Computed values

## cubic ordered InSb$_{0.25}$P$_{0.75}$ (P$\bar{4}$3m), biaxially strained by +1.5% in the (001) plane
PET-OMAD-S (machine-learned potential) results
volume per atom: 28 Å^3/atom

## monoclinic boron phosphate (C2)
MS2 results
theoretical minimum direct energy gap: 4.237 eV

## orthorhombic MgCdGe$_2$O$_6$ (Pmn2$_1$)
DFT-PBE results
conduction-band effective mass: 0.26 m_e

## monoclinic YGa$_4$AlN$_6$ (Cm)
SevenNet-l3i5 (machine-learned potential) results
heat of formation: -0.8 eV per atom

## monoclinic Li$_2$MnFeO$_4$ (P2), uniaxial strain ε = -0.75% along [010]
optB88-vdW results
theoretical band gap E$_g$: 0.0 eV

## rhombohedral ordered Cd$_{0.5}$Mg$_{0.5}$S (R3m), biaxially strained by +1.5% in the (0001) plane
HSE06@PBE results
theoretical band gap E$_g$: 2.7 eV

## delta-Al$_3$Ni$_2$ (P$\bar{3}$m1), uniaxial strain ε = -0.8% along [0001]
SevenNet-l3i5 (machine-learned potential) results
volume per atom: 14 Å^3/atom

## tetragonal ordered InP$_{0.5}$Sb$_{0.5}$ (P$\bar{4}$m2)
vdW-DF-cx results
softest optical mode frequency at q = 0 (negative if unstable): 43.45 1/cm

## NiSi (Pmmn)
DFT-PBE results
electronic density of states at the Fermi level N(E$_F$): 0.275 states/eV per atom
Fermi velocity averaged over the Fermi surface: 5.805 10⁵ m/s

## monoclinic MgSn$_5$O$_6$ (Cm), ε = +2.4% along [010], all other strain components zero
HSE06+D3(BJ) results
theoretical minimum direct energy gap: 2.481 eV

## monoclinic Al$_2$GeSiO$_7$ (Cm), biaxially strained by +1% in the (001) plane
DFT (LDA) results
theoretical band gap E$_g$: 3.3 eV

## RbAgF3 (Pm-3m), +1% uniaxial strain along [111], other dimensions held
SevenNet-0 (machine-learned potential) results
softest optical mode frequency at q = 0 (negative if unstable): 62.17 1/cm

## monoclinic Mg$_5$Cd$_2$O$_7$ (C2/m)
DFT-PBEsol results
volume per atom: 11 Å^3/atom

## rhombohedral Mn$_2$Ni$_4$PbGa (R$\bar{3}$m)
vdW-DF-cx results
net magnetization: 1.0 μB/atom

## AuCu3-type ThSn$_3$ (Pm$\bar{3}$m)
DFT-r2SCAN results
remark: doubtful
density of states within about 0.2 eV of the Fermi energy: 0.743 states/eV per atom
Fermi velocity averaged over the Fermi surface: 6.130 10⁵ m/s

## V3Sn2O9 (Cc)
PBE+U results
highest spin moment of any atom: 1.050 μB